Computed values

Crystal	Space group	System	Theory	Remark	Result
MgLi2SiS4	No. 121	-	PBEsol	-	hole conductivity effective mass (directional harmonic mean) 1.424 m0; Hill shear modulus 18.57 GPa; Young's modulus (Voigt–Reuss–Hill average) 49.09 GPa; C11 68.14 GPa; C12 45.26 GPa
In5AlP6	No. 6	+2.25% isotropic strain within the (010) plane	r²SCAN	-	hole conductivity effective mass (directional harmonic mean) 0.194 m0; strain energy per atom 10.94 meV atom⁻¹; mean in-plane stress σ∥ (positive = tensile) 3.103 GPa
Al2GeSe	No. 122	-0.8% isotropic strain within the (001) plane	LDA	-	hole conductivity effective mass (directional harmonic mean) 0.490 m0
InGaS3	No. 36	-1.2% isotropic strain within the (010) plane	PBEsol+D3	-	hole conductivity effective mass (directional harmonic mean) 0.793 m0
Ga2S3	No. 109	uniaxial [001] strain of +1%	PBEsol+D3	-	hole conductivity effective mass (directional harmonic mean) 0.691 m0
PbSnSe2	No. 38	-	v2-sregTM	-	hole conductivity effective mass (directional harmonic mean) 0.171 m0
SrNb2Se6	No. 162	-	MN12-L	-	hole conductivity effective mass (directional harmonic mean) 0.487 m0; median optical transition energy 2.345 eV
C12H12N2Te2	No. 2	under 6 GPa pressure	TASK	-	hole conductivity effective mass (directional harmonic mean) 0.799 m0
ScBN2	No. 156	-	r²SCAN	-	hole conductivity effective mass (directional harmonic mean) 1.220 m0
pyrite-type PtN2	-	uniaxial [001] strain of +1.5%	r²SCAN	doubtful	hole conductivity effective mass (directional harmonic mean) 0.248 m0
6H-Ba3SrTa2O9	-	+2.4% (0001) biaxial strain, out-of-plane dimension fixed	r²SCAN	doubtful	hole conductivity effective mass (directional harmonic mean) 6.989 m0
C28H24N2O4S4	No. 2	under 3 GPa pressure	rVV10	doubtful: the cell isn't fully relaxed	hole conductivity effective mass (directional harmonic mean) 5.773 m0